Formula & Symmetry & Functional & Remark & Mixing energy relative to HfTa$_{2}$WSi$_{2}$ and HfNb$_{2}$WSi$_{2}$ in the Fmm2 structure [meV/atom] \\
\hline
WNbTaHfSi$_{2}$ & Cm & AM05 & doubtful: it includes the strain energy of another functional's geometry & -1.146 \\